r2SCAN+rVV10 predicts that the reaction Si-N + HF → Si-F + H-N of one molecule with one Si-N bond in SiBCN glass (H atomic fraction 8%, model stoichiometry Si28B24N54C8H10) (one typical site, r(Si–N) = 1.67 Å, CN of attacked Si = 3 N + 1 C, CN of leaving N = 3 Si, θ(Si–N–Si) = 124°, 140° from the reacting bond) (remark: this method missed its lab check on reaction energies; the glass is a bond-switching model; other bonds change too; this glass's gap and easiest reactions may be those of defects; the molecule falls apart with no barrier; the attacked bond doesn't fully break) has a Δ_rG at 25 °C and gas partial pressures of 1 bar each of 0.72 eV, a Δ_rG at 400 °C and gas partial pressures of 1 bar each of 1.34 eV and a Δ_rG at 900 °C and gas partial pressures of 1 bar each of 2.15 eV.
r2SCAN+rVV10 predicts that the reaction Si-O + H2 → Si-H + H-O of one molecule with one Si-O bond in Si36O75H6 model of amorphous SiO2 with a 1:6 OH-to-Si ratio (one typical bond, r = 1.62 Å, θ(Si–O–Si) = 131°, nearest neighbors of attacked Si: 4 O, of leaving O: 2 Si) (remark: this method missed its lab check on reaction energies; the glass is a bond-switching model) has a Δ_rG at 25 °C and gas partial pressures of 1 bar each of 1.94 eV, a Δ_rG at 400 °C and gas partial pressures of 1 bar each of 2.43 eV and a Δ_rG at 900 °C and gas partial pressures of 1 bar each of 3.10 eV.
r2SCAN+rVV10 gives the reaction Si-O + H2O → Si-OH + H-O of one molecule with one Si-O bond in a-Hf2Si2O5N2 (at a typical Si–O–Si linkage of 171°, breaking bond 1.59 Å, target Si bonded to 3 O and 1 N, leaving O to 2 Si) (remark: this method missed its lab check on reaction energies; a learned potential made the glass; other bonds change too; the search is unsure in glasses with a metal; the attacked bond doesn't fully break) a Δ_rG at 25 °C and gas partial pressures of 1 bar each of 1.28 eV, a Δ_rG at 400 °C and gas partial pressures of 1 bar each of 1.93 eV and a Δ_rG at 900 °C and gas partial pressures of 1 bar each of 2.75 eV.
r2SCAN+rVV10 predicts that the reaction Si-H + HF → Si-F + H2 of one molecule with one Si-H bond in hydrogenated amorphous silicon carbonitride (SiCN:H) with 39% H (modelled as Si36N22C28H54) (at one 1.5 Å bond picked for a low product, with the attacked Si bonded to 1 H, 2 N and 1 C, and the leaving H to 1 Si) (remark: this method missed its lab check on reaction energies; the glass is a bond-switching model) has a ΔG_r (byproduct removed to the gas phase, T = 25 °C, p_i = 1 bar for every gas) of -1.67 eV, a ΔG_r (byproduct removed to the gas phase, T = 400 °C, p_i = 1 bar for every gas) of -1.59 eV and a ΔG_r (byproduct removed to the gas phase, T = 900 °C, p_i = 1 bar for every gas) of -1.51 eV.
r2SCAN+rVV10 predicts that the reaction Si-H + H2O → Si-OH + H2 of one molecule with one Si-H bond in amorphous hydrogenated silicon carbonitride (a-SiCN:H) containing 21 at.% hydrogen (Si46N32C26H28 model) (single representative site, d(Si–H) = 1.46 Å, attacked Si coordination: 1 H + 3 N, leaving H coordination: 1 Si) (remark: this method missed its lab check on reaction energies; the glass is a bond-switching model; this glass's gap and easiest reactions may be those of defects) has a ΔG_r (byproduct removed to the gas phase, T = 25 °C, p_i = 1 bar for every gas) of -0.83 eV, a ΔG_r (byproduct removed to the gas phase, T = 400 °C, p_i = 1 bar for every gas) of -0.69 eV and a ΔG_r (byproduct removed to the gas phase, T = 900 °C, p_i = 1 bar for every gas) of -0.54 eV.
r2SCAN+rVV10 gives the reaction Si-O + HCl → Si-Cl + H-O of one molecule with one Si-O bond in phosphosilicate glass with one P to eight Si (modelled as Si32P4O74) (at one 1.63 Å bond picked for a low product, with the attacked Si bonded to 4 O, and the leaving O to 2 Si at an angle of 137° to the bond) (remark: this method missed its lab check on reaction energies; the glass is a bond-switching model) a Δ_rG at 25 °C and gas partial pressures of 1 bar each of 0.31 eV, a Δ_rG at 400 °C and gas partial pressures of 1 bar each of 0.87 eV and a Δ_rG at 900 °C and gas partial pressures of 1 bar each of 1.59 eV.
r2SCAN+rVV10 gives the reaction Si-O + H2O → Si-OH + H-O of one molecule with one Si-O bond in amorphous SiO2 of ordinary density, built by bond switching (at one 1.63 Å bond picked for a low transition state, with the attacked Si bonded to 4 O, and the leaving O to 2 Si at an angle of 130° to the bond) (remark: this method missed its lab check on reaction energies; the glass is a bond-switching model) a Δ_rG at 25 °C and gas partial pressures of 1 bar each of 0.09 eV, a Δ_rG at 400 °C and gas partial pressures of 1 bar each of 0.70 eV and a Δ_rG at 900 °C and gas partial pressures of 1 bar each of 1.48 eV.
r2SCAN+rVV10 gives the reaction Zr-O + H2 → Zr-H + H-O of one molecule with one Zr-O bond in a-ZrO2 (attack on the Zr of an ZrO7 unit at one 2.01 Å bond chosen for a low saddle point, leaving O shared by 2 Zr with a bridging angle of 150°) (remark: this method missed its lab check on reaction energies; a learned potential made the glass; other bonds change too; the search is unsure in glasses with a metal; the attacked bond doesn't fully break) a Δ_rG at 25 °C and gas partial pressures of 1 bar each of 0.98 eV, a Δ_rG at 400 °C and gas partial pressures of 1 bar each of 1.47 eV and a Δ_rG at 900 °C and gas partial pressures of 1 bar each of 2.14 eV.
r2SCAN+rVV10 predicts that the reaction Zn-O + HF → Zn-F + H-O of one molecule with one Zn-O bond in a-InGaZnO4 (at a representative 2.08 Å Zn–O bond, attacked Zn coordinated by 5 O, leaving O by 3 Zn and 1 In at 86°, 110° and 116° to the bond) (remark: this method missed its lab check on reaction energies; a learned potential made the glass; other bonds change too; the search is unsure in glasses with a metal; the molecule falls apart with no barrier) has a Δ_rG at 25 °C and gas partial pressures of 1 bar each of -0.01 eV, a Δ_rG at 400 °C and gas partial pressures of 1 bar each of 0.56 eV and a Δ_rG at 900 °C and gas partial pressures of 1 bar each of 1.28 eV.
r2SCAN+rVV10 gives the reaction Si-Si + NH3 → Si-NH2 + H-Si of one molecule with one Si-Si bond in a-Si:H with 10 at.% H (H12Si108 model) (at one representative 2.36 Å bond, attacked Si coordinated to 4 Si, leaving Si coordinated to 4 Si at 88°, 102° and 111° to that bond) (remark: this method missed its lab check on reaction energies; a learned potential made the glass; other bonds change too; some cells of the glass have a lower form; the search may have missed a lower form) a Δ_rG at 25 °C and gas partial pressures of 1 bar each of 2.62 eV, a Δ_rG at 400 °C and gas partial pressures of 1 bar each of 3.25 eV and a Δ_rG at 900 °C and gas partial pressures of 1 bar each of 4.02 eV.
r2SCAN+rVV10 predicts that the reaction Si-N + HCl → Si-Cl + H-N of one molecule with one Si-N bond in SiOCN glass (H atomic fraction 11%, model stoichiometry Si40O40N18C10H14) (single site selected for low E_TS, d(Si–N) = 1.69 Å, attacked Si bonded to 2 O + 2 N, leaving N to 1 H + 2 Si at θ = 117°, 135° from this bond) (remark: this method missed its lab check on reaction energies; the glass is a bond-switching model; the attacked bond doesn't fully break) has a Δ_rG at 25 °C and gas partial pressures of 1 bar each of 0.12 eV, a Δ_rG at 400 °C and gas partial pressures of 1 bar each of 0.71 eV and a Δ_rG at 900 °C and gas partial pressures of 1 bar each of 1.47 eV.
r2SCAN+rVV10 predicts that the reaction Si-O + HF → Si-F + H-O of one molecule with one Si-O bond in a-SiOₓ (x = 1.5, Si44O66 model) (at one 1.65 Å bond picked for a low product, with the attacked Si bonded to 2 O and 2 Si, and the leaving O to 2 Si at an angle of 153° to the bond) (remark: this method missed its lab check on reaction energies; the glass is a bond-switching model) has a Δ_rG at 25 °C and gas partial pressures of 1 bar each of -0.21 eV, a Δ_rG at 400 °C and gas partial pressures of 1 bar each of 0.32 eV and a Δ_rG at 900 °C and gas partial pressures of 1 bar each of 1.00 eV.
r2SCAN+rVV10 gives the reaction Sn-O + HF → Sn-F + H-O of one molecule with one Sn-O bond in a-SnO2 (one representative bond, d(Sn–O) = 2.02 Å, forming ∠Sn–O–Sn = 123° and 139°, attacked Sn bound to 6 O, leaving O to 3 Sn) (remark: this method missed its lab check on reaction energies; a learned potential made the glass; other bonds change too; the search is unsure in glasses with a metal; the molecule splits at another bond first; the attacked bond doesn't fully break) a Δ_rG at 25 °C and gas partial pressures of 1 bar each of 0.46 eV, a Δ_rG at 400 °C and gas partial pressures of 1 bar each of 1.07 eV and a Δ_rG at 900 °C and gas partial pressures of 1 bar each of 1.86 eV.
r2SCAN+rVV10 predicts that the reaction Si-CH3 + HCl → Si-Cl + CH4 of one molecule with one Si-CH3 bond in organosilica glass (SiCOH) with Si:CH3 = 3:2 (model composition Si27C18O45H54) (one representative site, d(Si–C) = 1.84 Å, attacked Si bound to 3 O + 1 C, leaving C to 3 H + 1 Si, ∠Si–C–X = 107°, 112°, 113°) (remark: this method missed its lab check on reaction energies; the glass is a bond-switching model) has a ΔG_r (byproduct removed to the gas phase, T = 25 °C, p_i = 1 bar for every gas) of -0.99 eV, a ΔG_r (byproduct removed to the gas phase, T = 400 °C, p_i = 1 bar for every gas) of -0.98 eV and a ΔG_r (byproduct removed to the gas phase, T = 900 °C, p_i = 1 bar for every gas) of -0.94 eV.
r2SCAN+rVV10 gives the reaction Si-H + NH3 → Si-NH2 + H2 of one molecule with one Si-H bond in hydrogenated amorphous silicon nitride (SiN:H) with 20% H (modelled as Si44N62H26) (at one 1.48 Å bond picked as typical, with the attacked Si bonded to H at 1.48, N at 1.71, N at 1.75 and N at 1.75 Å, and the leaving H to 1 Si) (remark: this method missed its lab check on reaction energies; the glass is a bond-switching model) a ΔG_r (byproduct removed to the gas phase, T = 25 °C, p_i = 1 bar for every gas) of -0.43 eV, a ΔG_r (byproduct removed to the gas phase, T = 400 °C, p_i = 1 bar for every gas) of -0.29 eV and a ΔG_r (byproduct removed to the gas phase, T = 900 °C, p_i = 1 bar for every gas) of -0.16 eV.
r2SCAN+rVV10 predicts that the reaction Al-O + HF → Al-F + H-O of one molecule with one Al-O bond in a-HfAl2O5 (breaking one 1.85 Å bond, chosen for its low saddle-point energy, between an attacked Al with 5 O ligands and a leaving O linking 3 Al at 95° and 125° to the bond) (remark: this method missed its lab check on reaction energies; a learned potential made the glass; other bonds change too; the search is unsure in glasses with a metal; the molecule falls apart with no barrier; the attacked bond doesn't fully break) has a Δ_rG at 25 °C and gas partial pressures of 1 bar each of -0.32 eV, a Δ_rG at 400 °C and gas partial pressures of 1 bar each of 0.27 eV and a Δ_rG at 900 °C and gas partial pressures of 1 bar each of 1.02 eV.